DFT results

- Ca1 La1 N4 (C2), Cd_Ca center, 1/4 substitution: r2SCAN DOS within ~0.4 eV of EF 0.487 states/eV per atom
- Se8 Si1 V4 (F-43m): PBEsol V/N 19.0 Å³ per atom
- Cd1 Mg1 O4 Zn2 (P2/m): HSE06 calculated largest gap near EF 2.268 eV, calculated occupied-unoccupied gap 2.268 eV
- As1 Au6 Cs2 Rb4 Sb3 (Pm): PET-MAD-S 1.6 (machine-learned potential) V/N 33.6 Å³ per atom